Calculated properties

breaking of the Si-Si bond in Si(NH2)3-SiH3 by OH⁻ in water (silicon-rich nitride modelled as a cluster), 3 further explicit waters, etchant at 1 mol/L, associative path by LC-ωPBE-D3(BJ)/SMD//B3LYP-D4 (remark: this method missed its lab check) -> ΔG of the reactant complex vs. separated reactants (25 °C) 35.4 kJ/mol, Gibbs energy of activation Δ‡G for TS1 measured from the isolated reactants (formation of the Si-O bond, 25 °C) 65.6 kJ/mol, G(first intermediate, adduct) − G(separated reactants) at 25 °C 34.3 kJ/mol, relative Gibbs energy of TS2 (Si-Si cleavage, 25 °C, separated reactants = 0) 46.3 kJ/mol, ΔG of the second intermediate vs. separated reactants (bond broken, new group bound to the center, 25 °C) 1.3 kJ/mol, free energy of the H-transfer transition state TS3 relative to the isolated reactants at 25 °C 7.1 kJ/mol
aqueous HF-assisted H2O2 oxidation of the Si-H bond of SiH(GeH3)2-H, a cluster model for SiGe, 3 further explicit waters, etchant at 1 mol/L, its parts already together, multistep oxidation by r2SCAN-D4/SMD//B3LYP-D4 (remark: this method missed its lab check) -> ΔG of the reactant complex vs. separated reactants (25 °C) 27.0 kJ/mol, relative Gibbs energy of TS1 (Si-O bond forming and H transfer, 25 °C, separated reactants taken as zero) 129.7 kJ/mol, G(adduct intermediate) − G(separated reactants) at 25 °C 95.3 kJ/mol, relative free energy ΔG of transition state 2 (H–O formation with rupture of Si–H and O–O) at 25 °C with the separated reactants taken as zero 101.3 kJ/mol, product-complex free energy at 25 °C, referenced to the free reactants -390.2 kJ/mol
aqueous cleavage of the Si-O bond of Si(OH)2-O in the ring Si(OH)2O(SiH2O)2 (a cluster model of strained SiO2) by HF2⁻ with NH4⁺, 3 further explicit waters, etchant at 1 mol/L, its parts already together, associative path by ωB97M-V/C-PCM//B3LYP-D4 (remark: this method missed its lab check) -> ΔG of the reactant complex vs. separated reactants (25 °C) 10.6 kJ/mol, relative Gibbs energy of TS1 (Si-F bond forming and H transfer, 25 °C, separated reactants taken as zero) 45.4 kJ/mol, G(adduct intermediate) − G(separated reactants) at 25 °C 27.6 kJ/mol, relative Gibbs energy of TS2 at 25 °C (Si-O cleavage and 2 H transfers, separated reactants set to zero) 59.8 kJ/mol, product-complex free energy at 25 °C, referenced to the free reactants -0.7 kJ/mol
attack of aqueous F⁻, accompanied by NH4⁺, on SiGe (modeled by the Ge(SiH3)3-SiH3 cluster) with rupture of the Ge–Si bond, 3 further explicit waters, etchant at 1 mol/L, its parts already together, direct path with no adduct by PBE0-D3(BJ)/SMD//B3LYP-D4 (remark: this method missed its lab check) -> ΔG of the reactant complex vs. separated reactants (25 °C) 28.1 kJ/mol, Gibbs energy of the first transition state relative to the separated reactants (Ge-F forms, Ge-O forms and Ge-Si breaks, 25 °C) 198.9 kJ/mol, ΔG(INT) relative to isolated reactants (bond cleaved, new group on central atom, T = 25 °C) 193.8 kJ/mol, ΔG of TS2 vs. separated reactants (H transfer, 25 °C) 199.0 kJ/mol, product-complex free energy at 25 °C, referenced to the free reactants 95.9 kJ/mol
reaction of the OH⁻ anion with In(OH)2(H2O)–PH2 (model compound for InP) that cleaves the In–P linkage in water, 6 further explicit waters, etchant at 1 mol/L, hydrolysis by r2SCAN-D4/SMD//B3LYP-D4 (remark: this method missed its lab check; includes the metal's uptake of water; the metal may hold too few waters) -> ΔG of the reactant complex vs. separated reactants (25 °C) -52.5 kJ/mol, Gibbs energy of the first transition state relative to the separated reactants, In-P breaks, 25 °C 45.2 kJ/mol, ΔG(INT) relative to reactants at infinite separation, bond broken, no new group other than water on the metal, 25 °C 30.8 kJ/mol, ΔG of TS2 vs. separated reactants (H transfer, 25 °C) 26.2 kJ/mol, product-complex free energy at 25 °C, referenced to the free reactants -14.4 kJ/mol
Si–C bond oxidation by H2SO5 in aqueous solution for the Si(OH)F2-CH3 cluster model of low-k organosilicate glass, 3 further explicit waters, etchant at 1 mol/L, its parts already together, multistep oxidation by ωB97M-V/SMD//B3LYP-D4 (remark: this method missed its lab check) -> ΔG of the reactant complex vs. separated reactants (25 °C) 19.1 kJ/mol, free energy of activation from the separated reactants to the first transition state at 25 °C (Si–O bond formation with 2 hydrogen transfers) 61.5 kJ/mol, G(adduct intermediate) − G(separated reactants) at 25 °C 61.1 kJ/mol, product-complex free energy at 25 °C, referenced to the free reactants -314.7 kJ/mol
F⁻-induced Ta–O bond scission in the Ta2O5 model cluster TaO(OH)2-OTaO(OH)2 in water, no further explicit waters, etchant at 1 mol/L, a path on which the metal first binds the new group by LC-ωPBE-D3(BJ)/SMD//B3LYP-D4 (remark: this method missed its lab check; includes the metal's uptake of water; the metal may hold too few waters; with so few waters the separated reactants lie too high, so the etchant seems too reactive; forms with a further bridge, which can be much lower, were left out) -> ΔG of the reactant complex vs. separated reactants (25 °C) -47.1 kJ/mol, Gibbs energy of activation Δ‡G for TS1 measured from the isolated reactants (formation of the Ta-F bond, 25 °C) -33.8 kJ/mol, relative Gibbs energy ΔG of the intermediate (bond uncleaved, incoming non-water group bound to the metal, 25 °C, separated reactants as zero) -113.8 kJ/mol, Gibbs free energy of TS2 (Ta–O bond cleavage) relative to the separated reactants at 25 °C -30.7 kJ/mol, product-complex free energy at 25 °C, referenced to the free reactants -32.9 kJ/mol
peracetic acid/HF-mediated oxidation of the Ge-Ge bond of Ge(OH)3-GeH3 (cluster model for Ge) in water, 3 further explicit waters, etchant at 1 mol/L, its parts already together, multistep oxidation by ωB97M-V/SMD//B3LYP-D4 (remark: this method missed its lab check) -> ΔG of the reactant complex vs. separated reactants (25 °C) 16.5 kJ/mol, Gibbs energy of activation Δ‡G for TS1 measured from the isolated reactants (formation of the Ge-F bond, 25 °C) 53.2 kJ/mol, G(first intermediate, adduct) − G(separated reactants) at 25 °C 10.1 kJ/mol, ΔG(TS2, 3 H transfers) vs. separated reactants at 25 °C 64.0 kJ/mol, relative Gibbs energy of the adduct INT2 (25 °C, separated reactants as zero) 55.6 kJ/mol, G_rel of the 3rd TS (Ge-O bond-forming step, T = 25 °C, zero at separated reactants) 78.7 kJ/mol
the aqueous oxidation of the Si-Ge bond of SiH2(GeH3)-GeH3 (a cluster model of SiGe) by H2O2, 6 further explicit waters, etchant at 1 mol/L, multistep oxidation by ωB97M-V/SMD//B3LYP-D4 (remark: this method missed its lab check) -> ΔG of the reactant complex vs. separated reactants (25 °C) 28.3 kJ/mol, G(adduct intermediate) − G(separated reactants) at 25 °C 90.7 kJ/mol, ΔG_TS2 relative to the separated reactants, concerted Ge-O formation, Si-Ge and O-O scission and 3 H transfers, 25 °C 124.8 kJ/mol
the aqueous cleavage of the Ti-O bond of Ti(OH)2F-OTi(OH)3 (a cluster model of TiO2) by H3PO4, 3 further explicit waters, etchant at 1 mol/L, a path on which the metal first binds the new group by ωB97M-V/SMD//B3LYP-D4 (remark: this method missed its lab check; includes the metal's uptake of water; the metal may hold too few waters; forms with a further bridge, which can be much lower, were left out) -> ΔG of the reactant complex vs. separated reactants (25 °C) -33.0 kJ/mol, Gibbs energy of activation Δ‡G for TS1 measured from the isolated reactants (formation of the Ti-O bond, 25 °C) -11.9 kJ/mol, ΔG of the first intermediate (bond unbroken, new non-aqua ligand on the metal) vs. separated reactants at 25 °C -57.0 kJ/mol, ΔG(TS2, 2 H transfers) vs. separated reactants at 25 °C -13.2 kJ/mol, Gibbs free energy change at 25 °C from the separated reactants to the second intermediate, with the bond intact and a new non-water ligand on the metal center -37.5 kJ/mol, product-complex free energy at 25 °C, referenced to the free reactants -17.6 kJ/mol
cleavage of the Si–O bond in Si(OH)3-OH by aqueous HF2⁻, 4 further explicit waters, etchant at 1 mol/L, associative path by ωB97M-V/C-PCM//B3LYP-D4 (remark: this method missed its lab check) -> ΔG of the reactant complex vs. separated reactants (25 °C) 1.7 kJ/mol, relative Gibbs energy of TS1 (Si-F bond forming and H transfer, 25 °C, separated reactants taken as zero) 54.4 kJ/mol, G(first intermediate, adduct) − G(separated reactants) at 25 °C 27.7 kJ/mol, relative Gibbs energy of the adduct INT2 (25 °C, separated reactants as zero) 22.5 kJ/mol, Gibbs free energy change from the isolated reactants to transition state 3 (silicon–oxygen bond scission) at 25 °C 21.6 kJ/mol, product-complex free energy at 25 °C, referenced to the free reactants -9.8 kJ/mol
aqueous cleavage of the Ge-O bond of Ge(GeH3)3-OH (a cluster model of germanium) by water, 3 further explicit waters, in pure water, associative path by ωB97M-V/C-PCM//B3LYP-D4 (remark: this method missed its lab check) -> ΔG of the reactant complex vs. separated reactants (25 °C) 16.8 kJ/mol, G(adduct intermediate) − G(separated reactants) at 25 °C 113.4 kJ/mol, product-complex free energy at 25 °C, referenced to the free reactants 18.4 kJ/mol